First-principles data

NpHgK$_{2}$S$_{4}$ in P2/m, monoclinic was studied in r2SCAN+rVV10 shifted to the HSE06 gap, where its refractive index (589 nm, 7° from c) equals 2.32, its refractive index at 589 nm nearly parallel to a* equals 2.48 and its RI at 589 nm (along b) equals 2.77. Within r²SCAN, ZnCaSi in P6$_{3}$/mmc, hexagonal is found to have an unscreened plasma energy of the conduction electrons of 1.56 eV, a minimum unscreened plasma energy over polarizations of 1.21 eV, a lowest plasmon energy ħω_pl of 13.71 eV, a solar-weighted absorptance of an optically thick sample of 50 %, a luminous transmittance T$_{lum}$ for a 10 nm thin film of 18 % and a width of the energy range where the principal components of Re ε differ in sign of 0.00 eV.